First-principles data

## Ru(0001), with a full layer of H in fcc hollows, surface Ru atom (bonded to 2 H and 9 Ru, and to O of the adsorbate; level with the adsorbate-free surface's top heavy atom) beside reacted AlMe2(OiPr) (split into C4H10AlO (on Ru) and CH4 (with H from the slab, with no bond to the surface)), coverage 0.99 per nm²
r2SCAN on r2SCAN+rVV10 geometries results
remark: other products may be lower
Bader atomic charge q(Ru) in the electronic ground state: 0.26 e
final-state Bader charge of Ru, including the core-hole charge: -0.05 e

## bare (110) face of RuAl, surface Ru atom (bonded to 6 Al and 4 Ru, and to C of the adsorbate; 0.1 Å above the adsorbate-free surface's top heavy atom; one of 2 alike) beside reacted ZnMe2 (split into CH3Zn (on Ru) and CH3 (on Al and Ru)), at a coverage of 1.00/nm²
r2SCAN on r2SCAN+rVV10 geometries results
remark: other products may be lower
Bader atomic charge q(Ru) in the electronic ground state: -1.53 e
final-state Bader charge of Ru, including the core-hole charge: -1.40 e